According to HISS, interstitial O near the interface of amorphous HfO2 on amorphous InGaZn4O7 (0.5 Å into the amorphous InGaZn4O7 from interface 1, bonded to 2 O at charge +2, bonded to 2 Hf + 1 Zn at charge -2) (remark: one site in one model; shallow levels aren't counted; includes a wider rearrangement of the stack; the defect moves or rebonds away from this site; its depth differs with its charge) has a stable charge state at the a-InGaZn<sub>4</sub>O<sub>7</sub> VBM of 2 e and an equilibrium charge state at E<sub>F</sub> = E<sub>C</sub> in a-InGaZn<sub>4</sub>O<sub>7</sub> of -2 e. At the HISS level, an O vacancy with added N near the interface of amorphous Al2O3 on amorphous InGaZn4O7 (0.2 Å into the amorphous Al2O3 from interface 1) (remark: one site in one model; shallow levels aren't counted; the passivant doesn't stay bonded at the defect; the defect moves or rebonds away from this site; includes a wider rearrangement of the stack; a more oxidized form may be more stable; a charge that is stable in HSE06 wasn't tried in r2SCAN) shows a stable charge state at the a-InGaZn<sub>4</sub>O<sub>7</sub> VBM of 5 e.